First-principles data

Within DD-PBE0 on HSE06 geometries, the (V(Ga) + V(As)) complex in cubic gallium monoarsenide (charge -1, spin 1/2, about Cs symmetry, nucleus: As with 4 Ga at 2.45 to 2.47 Å, 2.47 Å from the atom with the most spin) (remark: this charge is never the stable one) is found to have a ⁷⁵As nuclear quadrupole coupling constant of -17.9 MHz and a local spin population from Voronoi analysis of 0.054 electrons.